Computed values

(122)-oriented ordered CdTe₀.₂₅Se₀.₇₅ surface [Pmm2] / r²SCAN / surface energy γ 0.33 J m⁻²
(100)-oriented Rb₂Pb₂Te₃ surface [I2₁3] / r2SCAN+rVV10 / surface energy γ 0.29 J m⁻²
K2Pt3O8 [C2/m], (100) surface / r²SCAN / surface energy γ 0.34 J m⁻²
(100)-oriented ordered Hf₀.₅Ti₂.₅N₂ surface [C2/m] / r²SCAN / surface energy γ 1.71 J m⁻²